First-principles data

Compound; Space group; Case; Theory; Remark; Harmonic mean of the directional hole effective masses [mₑ]
C4H5ClN2O4; P21/c; P = 4.5 GPa; rVV10; doubtful; 5.854